According to DFT (PBE), the (001) surface of orthorhombic Mn₂CoO₃ (manganese cobalt oxide) in Immm (13.4-Å-thick slab) has a net spin moment of 1.96 Bohr magnetons per atom.
At the PET-MAD-S 1.6 (machine-learned potential) level, MgPt3N3F3 in Pm shows an atomic volume of 13.5 Å3/atom.
At the DFT (PBEsol) level, Se substituting for Br (Se_Br) in rhombohedral Ag₂BrI in R3m (1/7 substitution) shows a unit cell dimension a of 4.448 angstrom, a c of 21.59 angstrom, a doped-site bond distance d_avg, averaged over the 4 nearest neighbours of 2.507 angstrom and a per-atom volume change ΔV/V0 of -1.163 %.
According to HSE06@PBE, the (001) surface of orthorhombic Ta₃N₅ (tantalum nitride) in Cmcm (15.4-Å-thick slab) has an E_vac − E_CBM of 2.97 eV.